Crystal  Symmetry  Theory  Remark  Formation energy from the elements [eV atom⁻¹]  observed
BiZrSe  Immm  HSE  -  -0.89  -
ZrY3N4  Cmmm  r2SCAN+rVV10  doubtful: it includes the strain energy of another functional's geometry  -2.11  -
Cu2Ag4Ni  I4/mmm  vdW-DF-cx  doubtful: it includes the strain energy of another functional's geometry  0.29  -
AuK3CsCl3  Pm-3m  GGA-PBEsol  -  -1.47  -
CdHg4S3Se2  I4mm  MS0  -  -0.06  -
ZnBa2O2Cl2  C2/m  MACE-MPA-0 (machine-learned potential)  -  -2.38  -
BGe2P  I-42d  RPA@r2SCAN  -  -0.05  -
AlB2-type BaGa2  P6/mmm  GGA-PBEsol  -  -0.49  -
KBrCl2  R-3m  r²SCAN  -  -1.22  -
CaSrBaF6  Imm2  DFT-LDA  doubtful: it includes the strain energy of another functional's geometry  -4.12  -
AlGa3N2Sb2  R3m  GGA-PBEsol  -  0.11  -
ZnPtIrZr  I-4m2  vdW-DF-cx  -  -0.86  -
MgTi3N2  P63/mmc  r2SCAN+D3(BJ)  -  -1.38  -
Zr4S2Se5Te  P3m1  r2SCAN+D3(BJ)  -  -1.58  -
PbB2S2OF2  Cm  r2SCAN+rVV10  -  -1.77  -
SnCdGeO4  Pmc21  HSE  -  -1.24  -
SnHgCd2S4  Pmm2  PET-OMat-S (machine-learned potential)  -  -0.38  -
Zr4Si3Ge5  Cm  vdW-DF-cx  doubtful: it includes the strain energy of another functional's geometry  -0.69  -
Sr2BN2Br  R-3m  DFT-LDA  doubtful: it includes the strain energy of another functional's geometry  -1.62  -
Ca2Sr6N4Se  R3m  HSE  -  -0.75  -
Mg2In  Pmmn  MACE-MPA-0 (machine-learned potential)  -  -0.08  -
VWNbC3  Cm  GGA-PBEsol  -  -0.18  -
Ga2HfMg  P4/mmm  LAK  -  -0.33  -
Ga2ZnZr  P4/mmm  DFT-LDA  doubtful: it includes the strain energy of another functional's geometry  -0.54  -
ceria (CeO2)  -  DFT-LDA  -  -3.84  formation enthalpy = -260.2 kcal/mol (fluorite, 298 K)
Au2IrRu  I-4m2  RPA@r2SCAN  -  0.41  -
GaB4P4Sb  Imm2  BLYP  doubtful: it includes the strain energy of another functional's geometry  -0.07  -
TeSe2  C2  rVV10  -  -0.02  -
AgNi2Pt3  P4/mmm  MS0  doubtful  -0.11  -
As2OSe2  P21  PBEsol+D3(BJ)  doubtful: this method may have relaxed the cell to another structure than the given one  -0.41  -
In4CaSb2  C2/m  r²SCAN  -  -0.24  -
PtFe2  Fd-3m  optB86b-vdW  -  -0.09  -